Calculations on Pt2Zn3 (C2/m) with DFT-r2SCAN yield a volume of 14 Å³ per atom.

Calculations on BaCoO5Ta (C2/c) with r2SCAN+U yield a nearest neighbours (Co–O) of 1.87 Å, a nearest neighbours (Ta–O) of 1.96 Å and a nearest neighbours (Ba–O) of 2.63 Å.

With r2SCAN+U+rVV10, we obtain for Cl9Cs3Cu2Hg (P-3m1) a plasma frequency of 2.15 eV, a rms Fermi velocity of 4.28 ×10⁵ m/s, a resistivity times mean free path of 46.6 ×10⁻¹⁶ Ω m², a lowest plasma frequency of 2.02 eV, a highest plasma frequency of 2.21 eV and a resistivity times mean free path along best axis of 44.3 ×10⁻¹⁶ Ω m².

Calculations on CsRbPdH2 (R3m) with r2SCAN+rVV10 yield a computed least direct gap of 2.21 eV.

Calculations on C15H14N4O5 (P-1) with DFT-HSE06 yield a computed least direct gap of 3.42 eV and a computed band gap with spin-orbit coupling of 3.40 eV.

With DFT-r2SCAN, we obtain for Pt12WZn3 (P4/mmm) an absorption of a small sphere in water (400 to 700 nm) of 11 μm²/μm³ and an absorption of a small sphere in water (700 to 1350 nm) of 2.9 μm²/μm³.

With r2SCAN+rVV10, we obtain for AsFO (P2_1/c) an electron mass (at 10° from the normal to the ab plane) of 0.46 m_e, an electron mass (at 10° from a) of 2.3 m_e and an electron mass (along b) of 5.8 m_e.

With DFT-r2SCAN, we obtain for RuSb2Y (P4/nmm) a states at the Fermi level per eV per atom of its element (Y 4d) of 0.36, a states at the Fermi level per eV per atom of its element (Ru 4d) of 0.37, a states at the Fermi level per eV per atom of its element (Sb 5s) of 0.020 and a states at the Fermi level per eV per atom of its element (Sb 5p) of 0.21.

With DFT-r2SCAN, we obtain for Ag2Cu2F5 (Cm) a volume of 13 Å³ per atom.

With DFT-r2SCAN, we obtain for LaAg3In2 (C2/m) a field gradient Vzz (La) of -3.38 ×10²¹ V/m², a field gradient's asymmetry (La) of 0.74, a quadrupole coupling size (La) of 16.8 MHz and a highest NQR line (La) of 3.40 MHz.

Calculations on LaO12Sr3V4 (I4/m) with DFT-HSE06 yield a computed band gap of 0.3 eV.

Calculations on Cu2Sn2Th (P4/nmm) with DFT-r2SCAN yield an electrons per atom (filled shells, Sn 5s) of 1.4, a band centre from the Fermi level (filled shells, Sn 5s) of -8.14 eV, an electrons per atom (filled shells, Sn 5p) of 3.0 and a band centre from the Fermi level (filled shells, Sn 5p) of -3.48 eV.

Calculations on BaCsHO4Si (P2_1) with DFT-r2SCAN yield an energy above hull of 50 meV/atom, a cohesive energy of 5.17 eV/atom and a density of 4.20 g/cm³.

With DFT-r2SCAN, we obtain for MnPt9Y2 (P4/mmm) a magnetic moment of 0.4 μB per atom.

With r2SCAN+rVV10, we obtain for C11H12ClNO4S (P-1) an electron effective mass of 7.80 electron masses.

With r2SCAN+U, we obtain for F6HfTi (R-3m) a largest spin moment within a sphere of 1.41 μB.